First-principles data

When the reaction SiO* → O* + Si* on Si-terminated PtSi(011) (axes b < a < c) is calculated with RPBE//rev-vdW-DF2, the forward activation barrier from the adsorbed reactant is 1.00 eV and the transition-state energy referenced to the vapor-phase reactant is -1.00 eV.

When an isolated pair of neutral Mn and In atoms (lowest electronic state found, relative to the separate atoms) is calculated with scalar-relativistic MP2 (remark: not checked against measurements; less sure, as one determinant describes the pair poorly), the interaction energy ΔE_int at 1.4 Å is 31.01 eV.

When Ir(CF3C(O)CC(CF3)O)/Ir(211) is calculated with rev-vdW-DF2, the shortest Ir_ads–Ir_surf distance is 2.56 Å, the shortest C-Ir distance (adsorbate C, surface Ir) is 2.09 Å, the shortest O-Ir distance (adsorbate O, surface Ir) is 2.13 Å, the internal Ir-O bond length of the adsorbate is 2.09 Å, the internal O-C bond length of the adsorbate is 1.27 Å and the longest C–C bond in the adsorbed species is 1.54 Å.

When a Mn-for-Ga substitution in wurtzite GaN (charge -1, spin 5/2, about C3v symmetry, nucleus: N with 3 Ga at 1.90 to 1.91 Å and 1 Mn at 2.08 Å, 2.08 Å from the atom with the most spin) is calculated with hybrid DFT (HSE06), the isotropic ¹⁴N hfcc is 1.19 MHz, the nitrogen-14 anisotropic hyperfine parameter (A∥ − a)/2 is 0.31 MHz, the quadrupolar coupling constant C_Q for nitrogen-14 is -1.53 MHz, the EFG asymmetry parameter η is 0.00, the integrated spin magnetization in the atom's Voronoi volume is 0.064 electrons and the N_s↑ − N_s↓ in the atom's PAW sphere is 0.002 electrons.

We ran r²SCAN+rVV10//rev-vdW-DF2 on SiBr3N(CH3)2/TaSi2(10-12) (Si-terminated) (remark: the same calculation in rev-vdW-DF2 missed its lab check) and found that its energy of adsorption (negative = exothermic) is -0.81 eV and its E_f vs. CH4(g), NH3(g), SiH4(g), HBr(g) and H2(g) is -1.67 eV.

When Al0.67Sc0.33N (wurtzite), Y content 16.7% of cation sites ((0001) epitaxial film, +2% biaxial strain, alloy modeled by one Al24Sc16Y8N48 SQS) is calculated with DFT (LDA) (remark: the same calculation in r2SCAN+rVV10 missed its lab check), the ε_xx^∞ (x ⊥ c) is 5.97 and the high-frequency dielectric constant parallel to the c axis is 6.40.

When H in an interstitial site at the intrinsic (111) stacking fault in Ag in Fm-3m is calculated with PBEsol on rescaled r²SCAN geometries (VASP) (remark: not checked against measurements), the segregation energy for the most stable site in the planar fault, with negative values meaning binding is -0.027 eV.

We ran optB86b-vdW on a 5-layer stack of WSe2 in AbA CaC BcB CbC BaB stacking (stacking listed bottom to top, anions in uppercase) (remark: not checked against measurements) and found that its atom-averaged electrostatic potential of layer 2 minus that of layer 1 (counting from the bottom) is 58.5 mV, its atom-averaged electrostatic potential of layer 3 minus that of layer 2 (counting from the bottom) is 50.1 mV, its atom-averaged electrostatic potential of layer 4 minus that of layer 3 (counting from the bottom) is -0.1 mV and its atom-averaged electrostatic potential of layer 5 minus that of layer 4 (counting from the bottom) is -57.7 mV.

When CH2CHCH2 adlayer on the Mo(321) surface (1.11 nm² of surface per periodic cell) is calculated with optB88-vdW//rev-vdW-DF2 (remark: a forced packing, past saturation), the average formation energy per adsorbate with respect to CH4 and H2 gases, 8.1 adsorbates/nm² is 2.88 eV.

When the reaction Si-CH3 + H2 → Si-H + CH4 of one molecule with one Si-CH3 bond in hydrogenated amorphous silicon carbon nitride (SiCN:H) with 39 at.% H (model composition Si36N22C28H54) (one representative site: d(Si–C) = 1.88 Å, attacked Si neighbors 4 C, leaving C neighbors 3 H + 1 Si, ∠Si–C–X = 107°, 113°, 115° from this bond) is calculated with r²SCAN+rVV10 (remark: the glass is a bond-switching model), the calculated Γ-point band gap of the cell before the molecule is introduced is 3.78 eV, the calculated zone-centre energy gap of the cell before the neighbouring molecule reacts is 3.78 eV, the calculated Γ-point band gap of the cell at the transition state is 3.81 eV and the calculated band gap E_g of the simulation cell (Γ point, product) is 3.76 eV.

When a surface Ru atom (bonded to 9 Ru, and to F of the adsorbate; level with the adsorbate-free surface's top heavy atom; one of 9 alike) beside reacted ClF3 (split into Cl (on Ru) and 3 × F (on Ru)) on uncovered (0001) face of ruthenium (areal coverage of 0.99 per square nanometer) is calculated with r²SCAN ΔSCF on r²SCAN+rVV10 geometries (remark: its lab check passed, but had no case like this; other products may be lower), the Ru 3d5/2 core-level binding energy (CLBE, Fermi-level reference, aligned to one measured peak) is 279.73 eV, the ΔBE(Ru 3d5/2) vs. the substrate peak is -0.27 eV, the Ru 3d5/2 initial-state shift vs. the substrate line is -0.19 eV and the final-state relaxation term in BE(Ru 3d5/2) − BE(substrate Ru 3d5/2) is -0.08 eV.

We ran rev-vdW-DF2 on OH-covered Si-terminated IrSi(011) (cell axes b < a < c) (1.57 nm² of surface per periodic cell) (remark: the surface itself rearranges; at best metastable in rev-vdW-DF2; lies above a mixture of thinner and denser layers in rev-vdW-DF2; may be far too high, as forms that rebuild the surface were set aside) and found that its φ (coverage 7.6 nm⁻²) is 5.19 eV and its average net Bader charge on each adsorbate at 7.6 nm^-2 is -0.77 e.